Computed values

## freestanding (011)-oriented ZrO$_{2}$ thin film 8 cation layers thick, cut from the ferroelectric orthorhombic Pca2_1 phase, c is the polar axis, positive surface N-doped and negative surface F-doped, each on 1 of its O sites per 38 Å² cell
r²SCAN+rVV10 results
remark: not checked against measurements
cation layer 7–8 spacing (numbering from the +P face): 1.618 Å